DFT results

crystal  space group  system  theory  remark  result
L10 AuCu  P4/mmm  under uniaxial strain of +1.6% in the [110] direction, other dimensions fixed  TPSS  -  D(E) averaged from about 0.2 eV below to about 0.2 eV above EF 0.305 states/eV per atom; strain energy Es 1.237 meV/atom; uniaxial stress (+ tensile, − compressive) 3.206 GPa
Ca5Mg  C2/m  -  HSE  doubtful: it relaxed to a cell whose proportions differ from the given one's by over 8%  D(E) averaged from about 0.2 eV below to about 0.2 eV above EF 0.851 states/eV per atom
Hf3Se2Te4  P-3m1  -  WC  -  D(E) averaged from about 0.2 eV below to about 0.2 eV above EF 0.270 states/eV per atom
Y3Pt2AuIn3  P-62m  -  HSE  -  D(E) averaged from about 0.2 eV below to about 0.2 eV above EF 0.373 states/eV per atom